HSE run on monoclinic Tl2TeCl2Br4(0 0 1) slab [C2/m, monoclinic], 12.1 Å thick finished: ionization potential (IP) = 6.79 eV
r2SCAN+D3(BJ) run on tetragonal ordered TiPtGe0.25Si0.75 [I-42m, tetragonal] finished: calculated maximum gap around the Fermi energy = 1.090 eV, calculated occupied-unoccupied gap = 1.090 eV